DFT results

Task: estimate the HSE06 on r²SCAN geometries result for an O atom (bonded to 2 In and 1 Zn; 3.67 Å from the defect) at an O vacancy holding one H (charge -1; as H on metal; the missing O was bonded to 1 In, 1 Ga and 2 Zn; nearest metals Zn at 1.7 Å, Ga at 2.0 Å, Zn at 2.3 Å, In at 2.5 Å and Zn at 3.2 Å) in amorphous InGaZnO4 of low density (4.75 g/cm³) (remark: such values missed their lab check; a learned potential made the glass; it may ionize in a larger cell; metals trap two of the electrons, and in HSE06 such forms are almost never as stable as charge +1).
Answer: quadrupole coupling C_Q of ¹⁷O -5.75 MHz